Calculated properties

m-WO$_{3}$(001), clean surface, etch step *OH + *OH → *O + H2O(g) (H2O forming from OH and a neighbouring OH; once the site has reacted with 2 HBr), 1.08 nm² supercell
functional: r2SCAN+rVV10
TS Bader partial charge on the reacting W atom: 3.13 e
TS Bader partial charge on the reacting H atom: 0.65 e

(101) face of α-cristobalite (SiO$_{2}$) bearing 4.9 single silanols (≡Si–OH) per square nanometre, reaction O-W(NtBu)2(NMe2)* + H2O + H2O → O-W(NtBu)2(OH)* + HNMe2 + H2O (co-reactant's ligand exchange; following O-H* + W(NtBu)2(NMe2)2 → O-W(NtBu)2(NMe2)* + HNMe2; the grafted W is bonded to one O of the surface), cell area 1.63 nm²
functional: r2SCAN+rVV10
remark: charges from the smooth valence density
Bader charge Q$_{B}$ (reacting W, TS): 2.59 e
Bader charge Q$_{B}$ (reacting N, TS): -1.23 e